DFT results

| compound | space group | case | method | remark | surface energy per unit area [J m⁻²] |
|---|---|---|---|---|---|
| Zr2TiGa2 | P4/mbm | (100) surface, 10.5 Å film | HISS | doubtful: it includes the strain energy of another functional's geometry | 2.24 |
| Ti2PdSi2 | P4/mbm | (100) surface, 6.2 Å film | optB88-vdW | doubtful: it includes the strain energy of another functional's geometry | 2.10 |
| Sc6Sn2O | Fm-3m | (111) surface, 20.5 Å film | HSE | doubtful: it includes the strain energy of another functional's geometry | 1.12 |
| Zn₃Zr(0001) | P6₃/mmc | thickness t = 8.6 Å | HISS | doubtful: it includes the strain energy of another functional's geometry | 1.55 |
| AlCr₄V(101) | P4/mmm | thickness t = 10.9 Å | r²SCAN | doubtful: it includes the strain energy of another functional's geometry | 3.02 |
| alpha-MgLiN(110) | F4̄3m | thickness t = 7.0 Å | HSE | - | 1.46 |
| CaIn2Ga2 | I4/mmm | (100) surface, 9.1 Å film | HSE | doubtful: it includes the strain energy of another functional's geometry | 0.53 |
| AlGaSb₂(100) | Pmn2₁ | thickness t = 17.3 Å | r²SCAN | - | 0.53 |
| Sc5FeZn4 | P4/mmm | (110) surface, 4.6 Å film | HSE12 | doubtful: it includes the strain energy of another functional's geometry | 1.60 |
| CuAg₉(110) | P4/m | thickness t = 13.5 Å | r²SCAN | - | 1.15 |
| Ni₄ScAs₂(001) | P4₂/mnm | thickness t = 9.3 Å | HISS | doubtful: it includes the strain energy of another functional's geometry | 1.75 |
| Ga₂PdRu(110) | Fm3̄m | thickness t = 8.5 Å | GGA-PBEsol | - | 1.38 |